We ran DFT-PBEsol on SnCs₂F₆ (Fm-3m) and found that its ν_VRH is 0.324, its longitudinal acoustic velocity (polycrystalline average) is 2.232 km/s, its vt (polycrystal) is 1.139 km/s and its Debye temperature derived from elastic moduli is 137.2 K.
We ran DFT (LDA) on Fe2PdAlC (P4/mmm) and found that its D(E) averaged from about 0.2 eV below to about 0.2 eV above EF is 0.953 states/eV per atom, its spin polarisation of the electronic states near the Fermi level is -49.83 % and its max. atomic spin moment ms is 0.918 μB.
We ran DFT-r2SCAN on Cu₂GeS₃ (Imm2) (under biaxial strain of +1.5% in the (001) plane, other dimensions fixed) and found that its D(E) averaged from about 0.2 eV below to about 0.2 eV above EF is 0.077 states/eV per atom.
When ReWS₂Te₂ (P-3m1) is calculated with rSCAN, the D(E) averaged from about 0.4 eV below to about 0.4 eV above EF is 0.373 states/eV per atom.
When ScMg₄La₃ (P4/mmm) is calculated with HSEsol, the D(E) averaged from about 0.2 eV below to about 0.2 eV above EF is 0.893 states/eV per atom.
In the lab, HfO2 (monoclinic, P21/c) shows a formation enthalpy of -1144.7 kJ/mol (298 K). We ran SCAN+rVV10 on anatase HfO₂ (remark: doubtful: it includes the strain energy of another functional's geometry) and found that its formation energy from the elements is -3.92 eV atom⁻¹.
We ran OFR2 on Zn₆W (Fm-3m) and found that its D(E) averaged from about 0.2 eV below to about 0.2 eV above EF is 0.526 states/eV per atom.
When YOBr (P4/nmm) (in the unit cell of SbOBr) is calculated with rev-vdW-DF2, the directional harmonic mean hole mass ⟨1/mh*⟩⁻¹ is 0.997 m0.
We ran PET-MAD-S 1.6+D3(BJ) (machine-learned potential) on MgHg2Te3 (Cmc21) and found that its bulk modulus is 40 GPa.
When Cr₃Mo₃W₆C₇N₅ (P1) (+0.5% (001) biaxial strain) is calculated with DFT-r2SCAN, the D(E) averaged from about 0.4 eV below to about 0.4 eV above EF is 0.329 states/eV per atom, the strain energy per atom is 1.143 meV/atom and the average of the two in-plane principal stresses (tension taken as positive) is 3.732 GPa.
We ran DFT-r2SCAN on delafossite PdRhO₂ (-2.4% uniaxial deformation along [0001], cell otherwise fixed) and found that its mean NN distance is 1.974 angstrom, its d_min(Pd–first shell) is 1.961 angstrom and its first-shell Pd bond distance (max.) is 1.961 angstrom.
When AlCsAsH (P3m1) (+2.4% (0001) biaxial strain) is calculated with evGW@r²SCAN, the theoretical electronic band gap is 3.23 eV.